Within PBEsol, neutral Liᵢ in CeC₃O₆H₃ in R3m (26-atom host supercell, chemical potentials taken from the elemental phases) is found to have a formation energy of -0.1 eV.
Within r2SCAN+D3(BJ)-ATM, neutral Bi_Cd in Cd₂BiAsO₆ in Cmc2₁ (40-atom host supercell, chemical potentials taken from the elemental phases) is found to have a formation energy of 1.9 eV.
Within MS1, a neutral Nb vacancy in NbVMo2 in Fm-3m (32-atom cell, from the pure elements) (remark: doubtful: it includes the strain energy of another functional's geometry) is found to have a formation energy of 3.9 eV.
Neutral V_S (site 3 of 8) in Cd₃Hg₄ZnS₈ in Pm (32-atom host supercell, chemical potentials taken from the elemental phases) was studied in SOGGA (remark: doubtful: it includes the strain energy of another functional's geometry), where its formation energy equals 1.9 eV.
Neutral V_Sn (site 1 of 4) in MgLa₂Sn₉ in P4/mmm (24-atom host supercell, chemical potentials taken from the elemental phases) was studied in HSE06 (remark: doubtful: it includes the strain energy of another functional's geometry), where its formation energy equals 0.4 eV.
Within PET-MAD-S 1.6 (machine-learned potential), neutral V_N (next to 1 Nb, 1 Ta and 4 Ti) in TiTaNb₂N₄ in P4mm (32-atom host supercell, chemical potentials taken from the elemental phases) is found to have a formation energy of 2.2 eV.
A neutral V-on-Nb antisite in TiNbV4 in F-43m (24-atom cell, from the pure elements) was studied in PET-OMAD-S (machine-learned potential), where its formation energy equals 0.5 eV.
Neutral V_Ni (6-fold site) in Ni₂AgAl₃ in P3m1 (24-atom host supercell, chemical potentials taken from the elemental phases) was studied in optB86b-vdW (remark: doubtful: it includes the strain energy of another functional's geometry), where its formation energy equals 1.5 eV.
Neutral Vac_Pd (site 3 of 4) in VPd₉Zn₂ in P4/mmm (48-atom host supercell, chemical potentials taken from the elemental phases) was studied in HSE06 (remark: doubtful: it includes the strain energy of another functional's geometry), where its formation energy equals 1.4 eV.
Within PBEsol, neutral V_Mg in ordered Mg₀.₂₅Hg₀.₇₅Te in Pmn2₁ (32-atom host supercell, chemical potentials taken from the elemental phases) is found to have a formation energy of 2.9 eV.
Neutral V_Pt (site 2 of 4) in Ta₂Pt₉In in P4/mmm (24-atom host supercell, chemical potentials taken from the elemental phases) was studied in HSE06 (remark: doubtful: it includes the strain energy of another functional's geometry), where its formation energy equals 2.2 eV.
Neutral Xeᵢ in K₂CdPbO₄ in P2/m (32-atom host supercell, chemical potentials taken from the elemental phases) was studied in r²SCAN (remark: doubtful), where its formation energy equals 5.5 eV.
Within r2SCAN+SOC, a neutral Mo vacancy in Nb2W3MoC6 in Pmm2 (48-atom cell, from the pure elements) (remark: doubtful: it includes the strain energy of another functional's geometry) is found to have a formation energy of 5.2 eV.
Neutral V_O (next to 4 In) in In₄SnO₈ in C2/m (26-atom host supercell, chemical potentials taken from the elemental phases) was studied in optB86b-vdW (remark: doubtful: it includes the strain energy of another functional's geometry), where its formation energy equals 3.7 eV.
Neutral V_Se (site 2 of 2) in Na₂Al₂SSe₃ in C2 (48-atom host supercell, chemical potentials taken from the elemental phases) was studied in HSE06 (remark: doubtful: it includes the strain energy of another functional's geometry), where its formation energy equals 3.1 eV.
Neutral V_C in Ti₄GeC₂P in P-6m2 (32-atom host supercell, chemical potentials taken from the elemental phases) was studied in HSE06 (remark: doubtful: it includes the strain energy of another functional's geometry), where its formation energy equals 3.1 eV.
Within MS-B86bl, neutral V_S (next to 3 Sn) in WSn₃S₄Se₄ in R3m (48-atom host supercell, chemical potentials taken from the elemental phases) (remark: doubtful: it includes the strain energy of another functional's geometry) is found to have a formation energy of -0.6 eV.
Within SevenNet-l3i5 (machine-learned potential), neutral V_Sr in SrNbO₃ in I4/mcm (40-atom host supercell, chemical potentials taken from the elemental phases) is found to have a formation energy of 2.1 eV.
Within HSE06, neutral Ga_Al (site 1 of 2) in InGa₅Al₂Sb₈ in P1 (32-atom host supercell, chemical potentials taken from the elemental phases) (remark: doubtful: it includes the strain energy of another functional's geometry) is found to have a formation energy of 0.1 eV.
Within HSE06, neutral V_Hg (next to 4 Te) in Cd₂Hg₂STe₃ in Pmm2 (32-atom host supercell, chemical potentials taken from the elemental phases) (remark: doubtful: it includes the strain energy of another functional's geometry) is found to have a formation energy of 2.3 eV.
Within LDA, a neutral Sb vacancy (site 3 of 7) in In4Al3Sb7 in Cm (42-atom cell, from the pure elements) (remark: doubtful: it includes the strain energy of another functional's geometry) is found to have a formation energy of 3.3 eV.
A neutral As-on-B antisite (site 2 of 4) in InAl3B4As8 in Cm (48-atom cell, from the pure elements) was studied in LDA (remark: doubtful: it includes the strain energy of another functional's geometry), where its formation energy equals 0.1 eV.
Within LAK, a neutral As-on-Cd antisite (4-fold site) in KCd4As3 in R-3m (32-atom cell, from the pure elements) (remark: doubtful: it includes the strain energy of another functional's geometry) is found to have a formation energy of 1.9 eV.
Within PET-OMat-S (machine-learned potential), a neutral In vacancy in Ba2InGa3 in Fmmm (24-atom cell, from the pure elements) is found to have a formation energy of 1.3 eV.